First-principles data

compound; space group; system; theory; computed VBM–CBM gap [eV]; measured
BiSb2Te4; R-3m, rhombohedral; freestanding sheet, 1-layer slab; BEEF-vdW; 0.00; -
IrSbAs(001) slab; P2_1/c, monoclinic; 11.7 Å thick layer; HSE06 hybrid DFT; 0.00; bulk IrSbAs (phase not stated): band gap 0.4 eV (ceramic, thermal gap, approximate, from data up to 800 K, resistivity vs temperature)
Ca4Ag2Ga; R-3m, rhombohedral; -; HISS; 0.00; -
EuFCl(100) slab; P4/nmm, tetragonal; 8.0 Å thick layer; HSE06 hybrid DFT; 2.42; -